DFT results

Ti2Cd (Fmmm, orthorhombic)
functional: optPBE-vdW
mean density of states in a window of roughly ±0.4 eV centred on EF: 0.836 states/eV per atom